Computed values

Ru2Al3 (I4/mmm), vacancy-mediated migration of beryllium, substitutional on the Ru site, paired with V_Ru | optB86b-vdW on r2SCAN geometries (remark: not checked against measurements) | Eb(solute–vacancy), with Eb > 0 for attraction 0.41 eV
silicon (Si), gallium–tellurium defect pair (Ga_Si–Te_Si), charge 0, spin 1/2, about C3v symmetry, nucleus: Si with 4 Si at 2.35 to 2.36 Å, 5.77 Å from the atom with the most spin, mean of 6 alike | HSE06 (remark: the cell is far too small for this state; sensitive to the k-mesh; the isotropic part lacks core polarization) | A_iso(²⁹Si) -21.4 MHz | axial spin-dipolar term b of the ²⁹Si A-tensor (A∥ = a_iso + 2b) -0.31 MHz
Al(N(CH3)2)(CH3) adsorbed on Al-terminated D023-ZrAl3(110) | RPBE//rev-vdW-DF2 (remark: the same calculation in rev-vdW-DF2 missed its lab check) | formation energy relative to Al(s), CH4(g), NH3(g) and H2(g) 1.82 eV
neutral aqueous hydrolysis of SiH2(GeH3)–GeH3 (a cluster mimicking SiGe) at the Si–Ge bond, pure water, 6 explicit water molecules added, via the associative pathway | LC-ωPBE-D3(BJ)/SMD//B3LYP-D4 (remark: this method missed its lab check; the change with temperature is unreliable; ωB97M-V's barriers for Ge and SiGe are far above those from measured etch rates) | log10(k_Eyring/s⁻¹) per bond at 80 °C in pure water -5.7 | log10(k_Eyring/s⁻¹) per bond at 160 °C in pure water -3.9
Al,Mo co-doped antipolar orthorhombic Pbca HfO2 with 6.25% Al and 3.12% Mo on the cation sites, zero stress, one Hf29Al2MoO64 special quasirandom structure (SQS) | PBEsol (remark: not checked against measurements) | E − E_Pca2_1 -1.7 meV per formula unit
pristine AlN(10-10), surface Al atom (bonded to 3 N, and to As of the adsorbate; level with the adsorbate-free surface's top heavy atom; one of 2 alike) beside reacted AsH3 (split into AsH2 (on Al) and H (on N)), θ = 1.08 nm⁻² | r2SCAN ΔSCF on r2SCAN+rVV10 geometries (remark: its lab check passed, but had no case like this; its calibration, in a metal, may not carry over; other products may be lower) | BE(Al 2p3/2) relative to E_vac of the surface prior to adsorption (single-line experimental calibration) 77.75 eV
near-interface Si dangling bond backbonded to 2 Si + 1 O, SiO2 on Si(001), model 3, 0.7 Å into the Si from interface 2, total charge 0, reaction: Si-H + H′2 → Si-H′ + HH′ | HSE06 + transition-state theory with a kT/h prefactor (remark: one path at one site in one model; this method missed its lab check) | log10 of the forward rate constant (s⁻¹) from the ZPE-corrected barrier at 125 °C -4.4 | log10 of the forward rate constant (s⁻¹) from the ZPE-corrected barrier at 400 °C 2.9
the reaction Mo(CH3NCH2)* → Mo* + CH3NCH2* on Si-terminated Mo3Si(110) precovered with 17.7 Si per nm², 1.35 nm² cell | harmonic transition-state theory on RPBE//rev-vdW-DF2 (remark: the surface itself rearranges; the barrier may be too high, as the path starts above the reactants' lowest state; the search may have missed a lower arrangement of the layer; only an estimate, as no saddle converged) | log10 of the forward rate constant in s⁻¹ at 200 °C -1.2 | log10 of the forward rate constant in s⁻¹ at 300 °C 1.5 | log10 of the forward rate constant in s⁻¹ at 400 °C 3.3